First-principles data

PBEsol predicts that Ti4CN3 in C2/m has a density of states within about 0.2 eV of the Fermi level of 0.361 states/eV per atom.
PBE predicts that a neutral carbon interstitial (C_i) in NiAl in R-3m (32-atom cell, Ni-rich) has a formation energy of 1.60 eV.